Simulation summary

We ran DFT (r2SCAN) on CsIn3 in I-4m2 (remark: without LO-TO splitting) and found that its highest zone-center phonon frequency is 192 cm⁻¹.

When LuYO2(O2) in Cm is calculated with DFT (r2SCAN), the refractive indices for light polarised (along b) is 1.925, the refractive indices for light polarised (at θ = 27° from z and φ = 0° from x) is 1.933 and the refractive indices for light polarised (at θ = 63° from z and φ = 180° from x) is 2.078.